According to GFN1-xTB (tight binding), Co3IrSi4 (R3, rhombohedral) ((0001) plane strained biaxially by -1%) (remark: without LO-TO splitting) has a top optical phonon of 400 cm⁻¹.

According to PET-OMAD-S+D3(BJ) (machine-learned potential), SnZrS4 (P2/m, monoclinic) (uniaxial [001] strain of +2%) (remark: without LO-TO splitting) has a top optical phonon of 333 cm⁻¹.

According to r2SCAN, Th3Si2 (P4/mbm, tetragonal) ((100) plane strained biaxially by +1%) (remark: without LO-TO splitting) has a top optical phonon of 318 cm⁻¹.

At the PBEsol level, PbCa2BaO (P4/mmm, tetragonal) (remark: without LO-TO splitting) shows a top optical phonon of 302 cm⁻¹.

According to PBEsol, BaB6 (barium hexaboride) (Pm-3m, cubic) ((111) plane strained biaxially by -1.5%) (remark: without LO-TO splitting) has a top optical phonon of 1159 cm⁻¹.

According to rVV10, Mo3WS8 (P-6m2, hexagonal) ((0001) plane strained biaxially by -2.4%) (remark: without LO-TO splitting) has a top optical phonon of 456 cm⁻¹.

According to r2SCAN, Al2AsN (P4/mmm, tetragonal) (remark: without LO-TO splitting) has a top optical phonon of 499 cm⁻¹.

At the PET-MAD-S 1.6 (machine-learned potential) level, WTi (P21/m, monoclinic) ((001) in-plane biaxial strain of +1.5%, no out-of-plane cell relaxation) (remark: without LO-TO splitting) shows a top optical phonon of 245 cm⁻¹.